{"formula": "Cs₂YPu₃O₁₂", "sg": "No. 12", "xc": "r2SCAN meta-GGA", "electron density of states mass [m_e]": 3.6, "effective density of conduction states at 300 K [per cm³]": 1.7e+20, "distance to the next conduction band of its spin [eV]": 0.06, "distance to the conduction bottom of the other spin [eV]": 0.44, "hole mass [m_e]": 6.6, "hole density of states mass [m_e]": 5.5}
{"formula": "NaLiGe₂Br₆", "sg": "No. 15", "xc": "r2SCAN+rVV10", "electron density of states mass [m_e]": 2.7, "effective density of conduction states at 300 K [per cm³]": 1.1e+20, "distance to the next conduction band [eV]": 0.01, "hole mass [m_e]": 2.7, "hole density of states mass [m_e]": 5.3, "effective density of valence states at 300 K [per cm³]": 3.1e+20}
{"formula": "α-Ba₂ZrF₈", "xc": "r2SCAN meta-GGA", "electron density of states mass [m_e]": 16, "effective density of conduction states at 300 K [per cm³]": 1.5e+21, "distance to the next conduction band [eV]": 0.00, "hole mass [m_e]": 40, "hole density of states mass [m_e]": 28, "effective density of valence states at 300 K [per cm³]": 3.7e+21}
{"formula": "Ag₂Zn(CO₃)₂", "sg": "No. 12", "xc": "r2SCAN meta-GGA", "electron density of states mass [m_e]": 0.55, "effective density of conduction states at 300 K [per cm³]": 1e+19, "distance to the next conduction band [eV]": 1.68, "hole mass [m_e]": 2.3, "hole density of states mass [m_e]": 3.8, "effective density of valence states at 300 K [per cm³]": 1.8e+20}
{"formula": "Cu₂BeSnSe₄", "sg": "No. 82", "xc": "r2SCAN meta-GGA", "electron density of states mass [m_e]": 0.12, "effective density of conduction states at 300 K [per cm³]": 1.1e+18, "distance to the next conduction band [eV]": 1.53, "hole mass [m_e]": 0.82, "hole density of states mass [m_e]": 1.9, "effective density of valence states at 300 K [per cm³]": 6.7e+19}
{"formula": "BiSc₂NpO₈", "sg": "No. 65", "xc": "r2SCAN meta-GGA", "electron density of states mass [m_e]": 4.3, "effective density of conduction states at 300 K [per cm³]": 2.2e+20, "distance to the next conduction band of its spin [eV]": 1.10, "hole mass [m_e]": 0.53, "hole density of states mass [m_e]": 4.3, "effective density of valence states at 300 K [per cm³]": 2.2e+20}
{"formula": "KNa₃Np₂S₆", "sg": "No. 12", "xc": "r2SCAN meta-GGA", "electron density of states mass [m_e]": 19, "effective density of conduction states at 300 K [per cm³]": 2e+21, "distance to the next conduction band of its spin [eV]": 0.08, "hole mass [m_e]": 4.4, "hole density of states mass [m_e]": 6.6, "effective density of valence states at 300 K [per cm³]": 4.2e+20}
{"formula": "K₂Zn₂(SO₄)₃", "sg": "No. 198", "xc": "r2SCAN meta-GGA", "electron density of states mass [m_e]": 0.50, "effective density of conduction states at 300 K [per cm³]": 9e+18, "distance to the next conduction band [eV]": 1.23, "hole mass [m_e]": 25, "hole density of states mass [m_e]": 20, "effective density of valence states at 300 K [per cm³]": 2.2e+21}